## RuRh2Pt (No. 139), (1 0 0) slab, 3.8 Å thick film
PBEsol results
WF: 5.43 eV

## Cs3TeO3F3 (No. 146), S at the F position (SF), 1 in every 9 substituted
SevenNet-0+D3(BJ) (machine-learned potential) results
substitution energy E_sub: 4.31 eV

## manganese bromide (MnBr2) (No. 186), 2D slab, 3 layers thick
HSE06 results
magnetic moment per atom: 1.67 μB per atom

## In2SiO5 (No. 2), Pb at the In position (PbIn) (site 4 of 4), 1 in every 8 substituted
LDA results
calculated maximum gap around the Fermi energy: 0.976 eV
calculated E_LUMO − E_HOMO: 0.000 eV

## In3Ga2Sn2 (No. 12)
HSE06 results
remark: doubtful
DOS near EF (about ±0.2 eV): 0.381 states/eV per atom

## IrPt3 (No. 129), (1 0 0) slab, 5.5 Å thick film
PET-OMat-S (machine-learned potential) results
γ_surf: 1.69 J/m2

## VCu5 (P2/m)
r²SCAN results
magnetic moment per atom: 0.45 μB per atom

## Ca3V2O8 (C2/m), Fe substituting for Ca (site 1 of 2), 1 in 12
r2SCAN+rVV10 results
total spin magnetic moment of the cell: 4 Bohr magnetons
maximum local spin moment: 3.591 Bohr magnetons

## TiNbRu2 (P4/mmm), (110) surface, 4.3 Å film
GAM results
remark: doubtful: it includes the strain energy of another functional's geometry
γ_surf: 2.57 J/m2

## HgSn3SbAs (No. 11)
MACE-MPA-0 (machine-learned potential) results
Voigt–Reuss–Hill shear modulus: 11.30 GPa
polycrystalline Young's modulus (Hill): 30.41 GPa
isotropic Poisson ratio (VRH): 0.346
isotropic aggregate VP: 2.533 km/s
polycrystalline shear wave velocity: 1.230 km/s
elastic Debye temperature θD: 135.6 K

## TiTaMo2 (No. 63), (0 0 1) slab, 9.0 Å thick film
r²SCAN results
WF: 4.64 eV

## Mo2SnSe6 (No. 8)
rVV10 results
DOS near EF (about ±0.4 eV): 0.399 states/eV per atom

## AgIn5 (No. 123), Cd at the In position (CdIn) (site 3 of 3), 1 in every 20 substituted
r²SCAN results
lattice constant a: 3.268 angstrom
lattice parameter c: 13.58 angstrom
average distance from the dopant site to its 12 nearest neighbors: 3.172 angstrom
relative change in mean atomic volume: -0.665 %

## In2PN (No. 26)
r²SCAN results
crystal density: 5.649 g/cc
average nearest-neighbor distance ⟨dNN⟩: 2.276 angstrom
mean bond length at the N site for 4-fold coordination: 2.208 angstrom
mean bond length at the P site for 4-fold coordination: 2.527 angstrom

## Ag5Cu (No. 38)
LDA results
DOS near EF (about ±0.4 eV): 0.275 states/eV per atom

## MgScCu4 (F-43m), neutral Sc-on-Mg antisite, 48-atom cell, from the pure elements
LDA results
remark: doubtful: it includes the strain energy of another functional's geometry
formation energy: 0.22 eV

## Ca2PtNiN (No. 123), Pb at the Pt position (PbPt), 1 in every 6 substituted
r²SCAN results
substitution energy E_sub: 1.21 eV

## HfPtSe3Te (Cm), sheet, 1 layer
vdW-DF2 results
remark: doubtful: it includes the strain energy of another functional's geometry
E_form: -0.56 eV/atom

## SrSiV2O8 (No. 147), (10-10) slab, 9.2 Å thick film
HSE06 results
conduction band minimum below the vacuum level: 5.02 eV

## Mn8N (Fm-3m), (111) surface, 8.2 Å film
PBEsol results
remark: doubtful
magnetic moment per atom: 0.40 μB per atom

## Cd4SSe3 (No. 6), neutral Cd self-interstitial (Cd_i), relative to the pure elements, supercell of 32 atoms
r²SCAN results
formation energy: 2.08 eV

## Cd2GeAs4 (No. 62), Mo at the Cd position (MoCd), 1 in every 8 substituted
LAK results
total spin magnetic moment of the cell: 2 Bohr magnetons
maximum local spin moment: 1.771 Bohr magnetons

## Y3Rh (No. 62)
PET-OMAD-S (machine-learned potential) results
E_form: -0.50 eV/atom

## Cd2SnO4 (Pbam), P substituting for O (5-fold site), 1 in 16
optB86b-vdW results
calculated E_LUMO − E_HOMO: 0.000 eV

## tin sesquiselenide (Sn2Se3) (No. 166)
r²SCAN results
calculated band gap Eg: 0.00 eV

## Mo2S3Te (C2/m), sheet, 2 layers
r2SCAN+D3(BJ) results
ionization energy: 6.05 eV

## beta-BFO, (0 0 1) slab, 8.1 Å thick film
PBEsol results
remark: not the ground state
magnetic moment per atom: 0.78 μB per atom

## V5P3 (P63/mcm), Te substituting for P, 1 in 12
r2SCAN+D3(BJ)-ATM+SOC results
DOS near EF (about ±0.4 eV): 0.852 states/eV per atom

## Sc2Ti2Sn2O (No. 139), neutral interstitial N atom (N_i), relative to the pure elements, supercell of 35 atoms
MACE-MPA-0 (machine-learned potential) results
formation energy: -1.58 eV

## L12 PdCu3 (No. 221), Mo at the Pd position (MoPd), 1 in every 8 substituted
r2SCAN+SOC results
remark: doubtful: it includes the strain energy of another functional's geometry
substitution energy E_sub: 2.39 eV

## L10 NbIr, Ni at the Ir position (NiIr), 1 in every 16 substituted
SevenNet-l3i5 (machine-learned potential) results
substitution energy E_sub: 0.54 eV

## Zr4CoNi (No. 97), (1 0 0) slab, 9.5 Å thick film
r²SCAN results
DOS near EF (about ±0.2 eV): 0.949 states/eV per atom